[LAK] AgLi (space group #141) (remark: doubtful: it includes the strain energy of another functional's geometry): mixing enthalpy (reference states: Li and Ag, both in space group P63/mmc) = -120.7 meV atom⁻¹